With DFT (LDA), we obtain for Ge2SiN4 (Pm) (+2% uniaxial strain along [010]) a maximum first-shell N–neighbour separation r_max of 1.857 Å and a mean transverse normal strain of -0.412 %.
Calculations on monoclinic In2Ga2N3As (Pm, no. 6) (uniaxial strain ε = -1.5% along [100]) with DFT-PBE yield a maximum first-shell N–neighbour separation r_max of 2.247 Å.
With DFT-r2SCAN, we obtain for monoclinic TiMo3N4 (P2/m, no. 10) (-1.6% (100) biaxial strain) a maximum first-shell N–neighbour separation r_max of 2.187 Å and a lattice strain perpendicular to the (100) planes of 1.243 %.
With DFT-r2SCAN, we obtain for orthorhombic Ti3MoN2 (Imm2, no. 44) (uniaxial strain ε = -0.75% along [010]) a maximum first-shell N–neighbour separation r_max of 2.097 Å.
Calculations on monoclinic Sc3In2AlN6 (C2/m, no. 12) (-1.6% (001) biaxial strain) with DFT-PBEsol yield a maximum first-shell N–neighbour separation r_max of 2.341 Å and a lattice strain perpendicular to the (001) planes of 1.186 %.
Calculations on orthorhombic TaNbCN (Pmm2, no. 25) with DFT-PBEsol yield a maximum first-shell N–neighbour separation r_max of 2.264 Å.
With DFT-PBEsol, we obtain for orthorhombic Ga3AlN2P2 (Cmm2, no. 35) (+1.2% (001) biaxial strain) a maximum first-shell N–neighbour separation r_max of 2.061 Å and a lattice strain perpendicular to the (001) planes of -1.279 %.
Calculations on monoclinic Si5GeN8 (Pm, no. 6) (uniaxial strain ε = -3% along [100]) with DFT-PBEsol yield a maximum first-shell N–neighbour separation r_max of 1.837 Å and a mean transverse normal strain of 0.864 %.